Computed values

crystal & space group & case & method & remark & result \\
\hline
ZnGaInO4 & - & O primary knock-on atom (PKA), layered, Ga/Zn-ordered structure, axes b < a < c, bonded to 2 Ga and 2 Zn, 182-atom cell at 0 K, kicked along [0.39 -1 -0.17], 62° from pointing at a bonded neighbour, on a line that passes 0.5 Å from the O atom 4.2 Å ahead, one trajectory after a recoil of 14.3 eV & r²SCAN molecular dynamics & may be off, as a trajectory didn't conserve energy well & primary knock-on atom (PKA) kinetic energy E_k at a simulation time of 27.69 fs 1.72 eV; primary knock-on atom (PKA) kinetic energy E_k at a simulation time of 42.12 fs 0.49 eV; primary knock-on atom (PKA) kinetic energy E_k at a simulation time of 62.43 fs 0.26 eV; primary knock-on atom (PKA) kinetic energy E_k at a simulation time of 95.45 fs 0.03 eV; primary knock-on atom (PKA) kinetic energy E_k at a simulation time of 140.16 fs 0.11 eV; primary knock-on atom (PKA) kinetic energy E_k at a simulation time of 207.65 fs 0.06 eV \\
Si dangling bond (backed by two Si and one Ge) with added F near the interface of nitrided SiO2 on Si0.75Ge0.25(110) strained to Si & - & 1.0 Å into the Si0.75Ge0.25 from interface 2 & HSE06 hybrid DFT & one site in one model; the site was built around H, so may be tight; a lower structure may be missing; not checked against measurements & E_B for F relative to F_i 9.4 Å into Si0.75Ge0.25 (E_F at Si0.75Ge0.25 VBM, E_B > 0 bound) 2.73 eV; E_bind(F) w.r.t. F_i 9.4 Å into Si0.75Ge0.25, positive if bound, E_F = E_midgap of Si0.75Ge0.25 3.18 eV; ΔE_b (positive if bound) with respect to F_i 9.4 Å deep in the Si0.75Ge0.25, E_F = E_CBM(Si0.75Ge0.25) 2.62 eV \\
one additional Ir atom in an amorphous SiOₓ network with x = 1.75 & - & Fermi level at mid-gap & HSE06 on r²SCAN geometries & not checked against measurements; the glass is a bond-switching model; no lower charge was tried & ground-state charge state -1 e \\
Ti3SiC2 & P63/mmc & Zr migration by the vacancy mechanism, on Si's site, paired with a vacancy of Si & r2SCAN meta-GGA & this method missed its lab check; diffusion in real samples may be far faster & equilibrium-vacancy diffusion activation energy with μ_Si set to bulk Si 3.20 eV \\